First-principles data

We ran DFT (PBE) on HfGeSi4N8 (I-4) and found that its formation energy is -0.87 eV/atom.

When AuCuSn$_2$ (No. 146) is calculated with DFT (PBE), the lattice constant a is 7.492 Å and the lattice constant c is 16.03 Å.

We ran DFT (PBEsol) on ordered SrTi$_{0.5}$Zr$_{0.5}$O$_3$ (No. 124) (remark: doubtful) and found that its electron effective mass is 0.79 m_e.

When ordered AlP$_{0.5}$As$_{0.5}$ (No. 31) is calculated with DFT (PBEsol), the lattice constant a is 3.940 Å, the lattice constant b is 7.881 Å, the lattice constant c is 5.566 Å, the density is 3.071 g/cm³, the mean distance to the nearest neighbour is 2.389 Å and the mean distance from Al to its 4 nearest neighbours is 2.413 Å.

We ran MACE-MPA-0 (machine-learned potential) on a $\mathrm{Al_{Zn}}$ center (4-fold site) in tetragonal Zn$_2$TiO$_4$ (1 in 8) and found that its substitution energy is -2.86 eV.

We ran DFT (PBEsol) on a $\mathrm{Cu_{i}}^{0}$ center in ordered Sn$_{1.5}$Ge$_{0.5}$C (No. 156) (24-atom cell) and found that its density of states within about 0.4 eV of the Fermi level is 0.228 states/eV per atom.

When the (11-20) face of AlB$_2$ (No. 191) (4.5 Å film) is calculated with rev-vdW-DF2, the work function is 5.18 eV.

Measurements on HgTe (F-43m) find an electron affinity of 5.5 eV. We ran r2SCAN meta-GGA on the (110) surface of HgTe (F-43m) (9.2 Å film) and found that its electron affinity is 4.17 eV.

When a $\mathrm{Ti_{Sn}}$ center in AgSnSe$_2$ (No. 166) (14.3% Ti) is calculated with r2SCAN meta-GGA, the density of states within about 0.4 eV of the Fermi level is 0.275 states/eV per atom.

We ran DFT (PBE) on the (010) face of Ta$_2$GeTe (No. 44) (7.2 Å film) and found that its density of states within about 0.2 eV of the Fermi level is 0.533 states/eV per atom.

We ran PBE0@PBE on the (001) surface of KAgSiO3 (C2/c) (7.5 Å film) and found that its theoretical band gap is 4.60 eV.

When ScSbSe2Te (R3m) is calculated with PET-OMAD-S+D3(BJ) (machine-learned potential), the bulk modulus is 50 GPa.

When a (001) film of AlAs (about 8 Å thick, with In for the outermost Al) is calculated with DFT-LDA, the work function is 4.50 eV.

We ran DFT (PBEsol) on a (0001) film of Fe3Sn (about 8 Å thick, with Ge for the outermost Sn) and found that its mean distance to the nearest neighbour is 2.482 Å, its height between the outermost atoms is 6.373 Å and its distance from a replaced site to the nearest atom of the rest of the film is 2.640 Å.

We ran r2SCAN+rVV10 on ordered ZnInSe$_{1.5}$S$_{0.5}$ (No. 123) and found that its density of states within about 0.4 eV of the Fermi level is 0.213 states/eV per atom.

Measurements on GaSb0.25As0.75 (alloy, F-43m) find a band gap of 1.08 eV (film, 300 K, photoemission). When ordered GaSb$_{0.25}$As$_{0.75}$ (No. 215) is calculated with B3LYP, the theoretical band gap is 1.10 eV.